Simulation summary

According to vdW-DF-cx, La substituting for Ba in Ba2NbIrO6 (space group Fm-3m) (1 in 6) (remark: doubtful: it includes the strain energy of another functional's geometry) has a substitutional energy of 0.57 eV.

At the HSE06 hybrid DFT level, S substituting for Se (site 2 of 2) in Sc4BiAsSe2 (space group P2/m) (1 in 8) shows a substitutional energy of -0.56 eV.

According to HSE06 hybrid DFT, a zinc atom occupying a cadmium lattice site (next to 4 Te) in PbCd₂STe₂ (space group No. 156) (1 of 8 replaced) has a substitutional energy of 0.07 eV.

At the DFT (PBEsol) level, a nitrogen atom occupying an oxygen lattice site (2-fold site) in α-UH₂O₄ (1 of 24 replaced) shows a substitutional energy of 5.47 eV.

At the DFT (PBEsol) level, Mg substituting for Ag (13-fold site) in Ag2Cu3 (space group P4/nmm) (1 in 16) shows a substitutional energy of -0.65 eV.

According to HSE06 hybrid DFT, a platinum atom occupying a cobalt lattice site in Co₂ZrSi₂ (space group No. 139) (1 of 10 replaced) (remark: doubtful: it includes the strain energy of another functional's geometry) has a substitutional energy of -0.83 eV.

At the r2SCAN meta-GGA level, Cd substituting for Al in HfRh4Zn2Al (space group P4/mmm) (1 in 4) shows a substitutional energy of 2.27 eV.

According to r2SCAN meta-GGA, a bismuth atom occupying a silicon lattice site in PtSi₂ (space group No. 58) (1 of 16 replaced) has a substitutional energy of 0.97 eV.

At the HSE06 hybrid DFT level, a gallium atom occupying an antimony lattice site in La₂Ni₄SbAs₃ (space group No. 115) (1 of 4 replaced) (remark: doubtful: it includes the strain energy of another functional's geometry) shows a substitutional energy of -0.24 eV.

According to r2SCAN+D3(BJ)+SOC, a sulfur atom occupying an arsenic lattice site in CuGa₃As₂Se₂ (space group No. 115) (1 of 8 replaced) (remark: doubtful: it includes the strain energy of another functional's geometry) has a substitutional energy of 0.41 eV.

According to MS1, Cr substituting for Mo (next to 2 Mo and 6 V) in V3Mo4 (space group R-3) (1 in 16) (remark: doubtful: it includes the strain energy of another functional's geometry) has a substitutional energy of 0.55 eV.

At the SevenNet-l3i5 (machine-learned potential) level, an iridium atom occupying a tantalum lattice site in Ta₂O₅ (space group No. 65) (1 of 8 replaced) shows a substitutional energy of 8.47 eV.

According to DFT (PBEsol), a zinc atom occupying an iron lattice site in FeAl₂ (space group No. 123) (1 of 8 replaced) has a substitutional energy of 1.16 eV.

According to DFT-LDA, In substituting for Ir in Hf3Ir2CuAl3 (space group P31m) (1 in 6) (remark: doubtful: it includes the strain energy of another functional's geometry) has a substitutional energy of 2.69 eV.

At the DFT-LDA level, a selenium atom occupying an oxygen lattice site in RaPdO₂ (space group No. 63) (1 of 16 replaced) (remark: doubtful: it includes the strain energy of another functional's geometry) shows a substitutional energy of 2.34 eV.

At the DFT (PBEsol) level, a hafnium atom occupying a scandium lattice site (site 3 of 4) in Sc₅Ga₃ (space group No. 12) (1 of 20 replaced) shows a substitutional energy of 0.24 eV.